First-principles data

Within r²SCAN, a contact between two silicon-terminated (111) faces of fluorite-phase CoSi<sub>2</sub> with 8.2 oxygen atoms per square nanometer in between (listed from the bottom up, close-packed rows parallel, the two leads aligned) (remark: this method missed its lab check; an idealized interface; the parted faces rebuild; a lower structure may exist) is found to have a work of separation for the easiest cleavage plane of 1.66 J/m^2.

the Σ25 (430)[001] symmetric tilt grain boundary in CsCl-type RhAl was studied in PBEsol (remark: not checked against measurements; may depend on the cell's size), where its ideal work of separation equals 3.04 J/m^2.

the Σ49 (9-14)[11-2] symmetric tilt grain boundary in fcc Al was studied in RPBE (remark: not checked against measurements), where its ideal work of separation equals 1.32 J/m^2.

the Σ11 (332)[1-10] symmetric tilt grain boundary in rock-salt TiN was studied in RPBE (remark: not checked against measurements), where its ideal work of separation equals 2.62 J/m^2.

the hcp Ru(10-10)/6.9 C atoms per nm²/hcp Ru(10-10) junction (listed from the bottom up, close-packed rows parallel) was studied in r²SCAN (remark: this method missed its lab check; an idealized interface; it has moments that may be an artifact), where its work of separation for the easiest cleavage plane equals 5.03 J/m^2.

Within r²SCAN, the fcc iridium (111) junction containing 3.5 nitrogen atoms per square nanometre at the interface (listed from the bottom up, close-packed rows parallel, the two leads aligned) (remark: this method missed its lab check; an idealized interface) is found to have a work of separation for the easiest cleavage plane of 3.47 J/m^2.

Within RPBE, the (10-11)[1-210] symmetric tilt grain boundary in hcp Zr (remark: not checked against measurements) is found to have an ideal work of separation of 2.84 J/m^2.

Within PBEsol, the (30-34) twin grain boundary in WC-structure MoP (remark: not checked against measurements) is found to have an ideal work of separation of 3.58 J/m^2.